First-principles data

Compound, Space group, Case, Theory, Remark, Result
Cd5SSe4, P3m1, at 300 K, r²SCAN+rVV10, -, κ_ph 4.3 W m⁻¹ K⁻¹; isotopically pure κ_ph 4.4 W m⁻¹ K⁻¹; κ_ph with boundary scattering for 100 nm grains 2.4 W m⁻¹ K⁻¹; phonon thermal diffusivity D_ph 3.0 mm²/s; heat capacity at constant volume (C_v) 1.43 MJ/(m³ K); heat-capacity-weighted anharmonic linewidth (% of frequency) 2.4
pseudobrookite-type MgO5Ti2, -, -, r2SCAN meta-GGA, -, position of the strongest Raman peak 155 cm-1; percent area of the most intense Raman band 22; Raman scattering efficiency of the most intense mode 650 ×10⁻⁹ per cm per sr; sum of the scattering efficiencies of all Raman lines 2900 ×10⁻⁹ per cm per sr; directionally averaged high-frequency permittivity 4.70
epsilon-In2S3, -, -, r2SCAN meta-GGA, -, hole Fröhlich coupling constant 1.4; electron Fröhlich coupling constant 0.47
HfNiSi, Pnma, electrons, r²SCAN with spin–orbit coupling, "The undoped crystal's own electrons and holes change the coefficient by 10 μV/K or more up to 10²¹ per cm³ at 300 K, up to 10²¹ at 600 K and up to 10²¹ at 900 K, and the second set's often at heavier doping and lower temperature too. Those values hang on the overlap, and on giving electrons and holes the same relaxation time. HSE06 gives these bands no gap", maximum S²σ/τ at 300 K 19 ×10¹⁰ W/(m K² s); maximum S²σ/τ at 600 K 37 ×10¹⁰ W/(m K² s); maximum S²σ/τ at 900 K 37 ×10¹⁰ W/(m K² s)
CuFS2, C2221, at 300 K, r²SCAN+rVV10, "metallic, and in good metals electrons carry most of the heat; the lattice part leaves out scattering by electrons, so may be too high", a-axis lattice thermal conductivity 2.1 W m⁻¹ K⁻¹; phonon thermal conductivity along b 0.75 W m⁻¹ K⁻¹; lattice thermal conductivity along [001] 1.7 W m⁻¹ K⁻¹
Cd2OS, Cm, conduction-band electrons, r²SCAN with spin–orbit coupling, "The undoped crystal's own electrons and holes change the coefficient by 10 μV/K or more up to 10¹⁸ per cm³ at 900 K, and the second set's often at heavier doping and lower temperature too. Those values hang on the gap, and on giving electrons and holes the same relaxation time. r2SCAN usually makes a gap too narrow. HSE06 gives these bands a gap of 1.19 eV", thermoelectric power (TEP) at 900 K with doping of 1e+18 per cubic centimetre -253 uV/K; thermoelectric power (TEP) at 900 K with doping of 1e+19 per cubic centimetre -189 uV/K; thermoelectric power (TEP) at 900 K with doping of 1e+20 per cubic centimetre -72 uV/K
LaO6RuSrZn, Pc, at 600 K, r2SCAN meta-GGA, -, lattice thermal conductivity κ_L of an individual 100 nm crystallite along the a axis 1.6 W m⁻¹ K⁻¹; intragranular κ_lat along the b axis (grain size 100 nm) 1.5 W m⁻¹ K⁻¹; phonon thermal conductivity in the c direction inside one 100 nm grain 1.7 W m⁻¹ K⁻¹
B2 AlIr, Pm-3m, -, HSE06 with spin–orbit coupling, -, intrinsic carrier concentration at 300 K 1.7e+21 cm⁻³; intrinsic carrier concentration at 600 K 1.7e+21 cm⁻³; intrinsic carrier concentration at 900 K 1.8e+21 cm⁻³
ClLuO3Se, Pnma, at 600 K, r2SCAN meta-GGA, -, κ_ph 1.3 W m⁻¹ K⁻¹; isotopically pure κ_ph 1.3 W m⁻¹ K⁻¹; κ_ph with boundary scattering for 100 nm grains 1.1 W m⁻¹ K⁻¹; phonon thermal diffusivity D_ph 0.58 mm²/s; heat capacity at constant volume (C_v) 2.18 MJ/(m³ K); heat-capacity-weighted anharmonic linewidth (% of frequency) 6.3
alpha-CuInSe2, -, -, r2SCAN meta-GGA, -, average on-site IFC (Cu) 57 N/m; average on-site IFC (In) 130 N/m; average on-site IFC (Se) 127 N/m
CaFeOS, P63mc, -, r²SCAN and HSE06, -, elastic tensor component C11 126 GPa; elastic tensor component C12 56.8 GPa; elastic tensor component C13 57.9 GPa; elastic tensor component C33 95.9 GPa; elastic tensor component C44 35.7 GPa
cubic OSZr, -, at 600 K, r2SCAN meta-GGA, -, phonon frequency below which 50% of the heat is carried for a grain size of 100 nm 91 cm-1; phonon frequency below which 90% of the heat is carried for a grain size of 100 nm 219 cm-1